r²SCAN+rVV10 predicts that rubidium bismuth telluride (Rb2BiTe2) (space group Cmc21, No. 36) has a zz component of the Bi electric-field-gradient tensor in its principal axis system of -78.1 ×10²¹ V/m², an electric field gradient asymmetry η at the bismuth nucleus of 0.03, a Bi NQCC (absolute value) of 797 MHz and a highest ν_NQR(Bi) of 133 MHz.

r²SCAN+U gives CaMnF4 (space group P4/nbm) a zz component of the Ca electric-field-gradient tensor in its principal axis system of 0.36 ×10²¹ V/m², an electric field gradient asymmetry η at the calcium nucleus of 0.00, a Ca NQCC (absolute value) of 0.356 MHz, a highest ν_NQR(Ca) of 0.076 MHz, a zz component of the Mn electric-field-gradient tensor in its principal axis system of -2.02 ×10²¹ V/m² and an electric field gradient asymmetry η at the manganese nucleus of 0.00.

r2SCAN gives Y2TiAl3 (space group R-3m) a zz component of the Al electric-field-gradient tensor in its principal axis system of -3.00 ×10²¹ V/m², an electric field gradient asymmetry η at the aluminum nucleus of 0.03, an Al NQCC (absolute value) of 10.6 MHz and a highest ν_NQR(Al) of 3.19 MHz.

r2SCAN predicts that Sc6Ga2Al intermetallic (space group P-62m, No. 189) has a zz component of the Ga electric-field-gradient tensor in its principal axis system of 11.4 ×10²¹ V/m², an electric field gradient asymmetry η at the gallium nucleus of 0.00, a Ga NQCC (absolute value) of 47.2 MHz, a highest ν_NQR(Ga) of 23.6 MHz, a zz component of the Al electric-field-gradient tensor in its principal axis system of 2.88 ×10²¹ V/m² and an electric field gradient asymmetry η at the aluminum nucleus of 0.00.

r2SCAN predicts that SrCaMg2Ag4 intermetallic (space group R-3m, No. 166) has a zz component of the Sr electric-field-gradient tensor in its principal axis system of -4.01 ×10²¹ V/m², an electric field gradient asymmetry η at the strontium nucleus of 0.00, a Sr NQCC (absolute value) of 29.6 MHz, a highest ν_NQR(Sr) of 4.93 MHz, a zz component of the Ca electric-field-gradient tensor in its principal axis system of -1.59 ×10²¹ V/m² and an electric field gradient asymmetry η at the calcium nucleus of 0.00.

r2SCAN predicts that Cu2AsO5 (space group Cmcm) has a zz component of the Cu electric-field-gradient tensor in its principal axis system of -7.04 ×10²¹ V/m², an electric field gradient asymmetry η at the copper nucleus of 0.83, a Cu NQCC (absolute value) of 37.5 MHz, a highest ν_NQR(Cu) of 20.8 MHz, a zz component of the As electric-field-gradient tensor in its principal axis system of 17.8 ×10²¹ V/m² and an electric field gradient asymmetry η at the arsenic nucleus of 0.12.

r2SCAN gives CrGa4 (space group Im-3m) a zz component of the Cr electric-field-gradient tensor in its principal axis system of 0.00 ×10²¹ V/m², a zz component of the Ga electric-field-gradient tensor in its principal axis system of -19.4 ×10²¹ V/m², an electric field gradient asymmetry η at the gallium nucleus of 0.00, a Ga NQCC (absolute value) of 80.1 MHz and a highest ν_NQR(Ga) of 40.1 MHz.

r2SCAN gives SrZn6 intermetallic (space group Pnma, No. 62) a zz component of the Sr electric-field-gradient tensor in its principal axis system of -1.25 ×10²¹ V/m², an electric field gradient asymmetry η at the strontium nucleus of 0.61, a Sr NQCC (absolute value) of 9.25 MHz and a highest ν_NQR(Sr) of 1.49 MHz.